Al2 As2 In1 Sb1 in Imm2, under uniaxial strain of +0.8% in the [010] direction by DFT-PBEsol => longest center-to-vertex distance in the As coordination polyhedron 2.646 angstrom, average lateral strain -0.227 %
Al1 As2 Cu1 P2 in C2, under biaxial strain of -1% in the (001) plane by DFT-PBEsol => longest center-to-vertex distance in the As coordination polyhedron 2.529 angstrom, out-of-plane strain ε⊥ for the (001) orientation 0.478 %
Al1 As1 B1 Sb1 in Pmm2, under uniaxial strain of +0.5% in the [010] direction by DFT-PBEsol => longest center-to-vertex distance in the As coordination polyhedron 2.435 angstrom, average lateral strain -0.104 %
ordered Sr0.5Ca0.5Ni2As2 in C2/m, under uniaxial strain of +1% in the [100] direction by DFT-PBEsol => longest center-to-vertex distance in the As coordination polyhedron 2.701 angstrom, average lateral strain -0.238 %
Ga4AsSb3 in Cm, at 1.5 GPa by DFT-r2SCAN => longest center-to-vertex distance in the As coordination polyhedron 2.514 angstrom, (V − V0)/V0 -2.446 %
In8P5As3 in Pm, +0.8% uniaxial strain along [100] by DFT-PBE => longest center-to-vertex distance in the As coordination polyhedron 2.679 angstrom, average lateral strain -0.150 %
Al3As2Sb in Imm2 by DFT-PBEsol => longest center-to-vertex distance in the As coordination polyhedron 2.486 angstrom
In3GaP2As2 in Cm, +1.6% biaxial strain in the (010) plane by DFT-PBE => longest center-to-vertex distance in the As coordination polyhedron 2.694 angstrom, out-of-plane strain ε⊥ for the (010) orientation -0.943 %